[ωB97M-V/C-PCM//B3LYP-D4] the aqueous cleavage of the Hf-O bond of Hf(OH)3-OZr(OH)3 (a cluster model of doped or mixed HfO2) by H3PO4, 3 further explicit waters, etchant at 1 mol/L, a path on which the metal first binds the new group (remark: this method missed its lab check; the change with temperature is unreliable; rough, as its top isn't a saddle; B3LYP-D4 and ωB97M-V disagree, so the saddle may be misplaced; the metal has fewer neighbors than in many solids, so may react far more easily than its film; the metal may hold too few waters; ωB97M-V's barriers on metals are below measured ones; forms with a further bridge, which can be much lower, were left out): base-10 logarithm of the per-bond Eyring rate in s⁻¹ at 80 °C and an etchant concentration of 1 mol L⁻¹ = -7.1, base-10 logarithm of the per-bond Eyring rate in s⁻¹ at 160 °C and an etchant concentration of 1 mol L⁻¹ = -3.8
[ωB97M-V/SMD//B3LYP-D4] reaction H2O2 + SiH(OSiH3)3 → H2O + Si(OH)(OSiH3)3 in aqueous solution, 1 M undissociated species in pure water, implicit solvent only (remark: checked against only a few measurements): ΔG of reaction (25 °C) = -442.8 kJ mol⁻¹, ΔE_rxn (electronic) = -461.3 kJ mol⁻¹
[harmonic transition-state theory on r²SCAN+rVV10//rev-vdW-DF2] conversion of cyclo[C(CH3)(SiH2)CHCHCHCH]* to cyclo[C(CH3)(SiH)CHCHCHCH]* + H* over PtSi(011) (Si-terminated, axes chosen so that b < a < c) (remark: the same calculation in rev-vdW-DF2 missed its lab check on barriers; the saddle has no imaginary mode on a rigid slab): log10 k_fwd (s⁻¹) at 200 °C = 5.8, log10 k_fwd (s⁻¹) at 300 °C = 7.0, log10 k_fwd (s⁻¹) at 400 °C = 7.8, log10 of the reverse reaction rate per site in s⁻¹ at unit coverages and 300 °C = 4.5
[PBEsol on HSE06 geometries] monoclinic ZrO2 (P2_1/c, monoclinic), interstitial Zr, charge -1, spin 1/2, about C1 symmetry, nucleus: O with 4 Zr at 2.14 to 2.26 Å, 2.15 Å from the atom with the most spin (remark: the sign means little, as η is near 1): ¹⁷O quadrupole coupling constant = -0.63 MHz
[scalar-relativistic MP2] isolated neutral Ti–Sn diatomic system, CM-frame energies, classical scattering off the repulsive wall of the lowest electronic state found (remark: not checked against measurements; less sure, as one determinant describes the pair poorly): cross section for momentum transfer at an energy of 100 eV = 4.60 Å², cross section for momentum transfer at an energy of 300 eV = 2.75 Å², cross section for momentum transfer at an energy of 1000 eV = 1.43 Å², cross section for momentum transfer at an energy of 3000 eV = 0.735 Å²
[r²SCAN on HSE06 geometries] monoclinic HfO2 (P2_1/c, monoclinic), B incorporated on the Hf sublattice, charge 0, spin 1/2, about C1 symmetry, nucleus: Hf with 7 O at 2.03 to 2.20 Å, 2.18 Å from the atom with the most spin (remark: the isotropic part lacks core polarization): isotropic hyperfine coupling constant of ¹⁷⁷Hf = -21.3 MHz, ¹⁷⁷Hf anisotropic hyperfine parameter b (A∥ = a + 2b) = -0.70 MHz
[r²SCAN+rVV10 with HSE06 band edges] molybdenite (MoS2) (P6_3/mmc, hexagonal), Si incorporated on the S sublattice: zero-phonon line for hole capture in charge state -2 = 1.14 eV, reorganization energy for hole capture by the q = -2 defect = 0.14 eV, avg. phonon energy (h⁺ capture at q = -2) = 39 meV, lower-bound Huang-Rhys factor for capture of a hole by the defect with charge -2 = 3.5, classical barrier for nonradiative hole capture in charge state -2 = 1.82 eV, photoluminescence linewidth at 300 K for recombination of a valence-band hole with the defect in charge state -2 = 0.22 eV
[DFT-HSE06] Al2O3-on-SiO2 dielectric stack on the (001) surface of silicon, Si atom (bonded to 4 Si at 2.34 to 2.42 Å; 1.7 Å into the Si from the Si/SiO2 interface at the channel's lower face) in a stack (remark: one small model of the interface): net charge on Si from ground-state IAO population analysis = -0.19 e
[PBEsol ΔSCF on HSE06 geometries] HfO2 on InGaZn4O7 (both amorphous), Zn atom (bonded to 4 O at 1.95 to 2.06 Å; 3.2 Å from the defect's centre; 1.8 Å into the amorphous InGaZn4O7 from the interface) at an O vacancy with added 2 H (charge +4; 1.2 Å into the amorphous InGaZn4O7 from the interface) in a stack (remark: atoms' shifts narrowly missed their lab check; one small model of the interface; includes a wider rearrangement of the stack; the passivant doesn't stay bonded at the defect): Zn 2p chemical shift relative to the same atom in the absence of the defect = 0.68 eV, Zn 2p core-level shift in the initial-state approximation, with respect to the same atom in the absence of the defect = 0.65 eV, core-hole screening contribution to the Zn 2p shift with respect to the same atom in the absence of the defect = 0.03 eV
[B2GP-PLYP-D3(BJ)//ωB97X-D3(BJ)] gas-phase dissociation Zn(MeCp) → Zn + MeCp (remark: not checked against measurements): bond strength (BDE, 0 K) = 0.62 eV
[DD-r²SCAN + one-dimensional multiphonon theory with HSE06 coupling] InGaZnO4 (P2/m), Ir on Ga's site, with its cations ordered, net spin 1 μB at charge +3 and 0 μB at charge +2 (remark: the repulsion is overstated; depends on where the coupling is taken; such values missed their lab check badly, and real capture can be far faster): direct MPE hole capture cross section at 300 K (initial charge +2) = 4.1e-22 cm²
[RPBE] Ir(111) with 25% of its top-layer atoms replaced by Ge (remark: the added element's arrangement is assumed): electron work function = 4.9 eV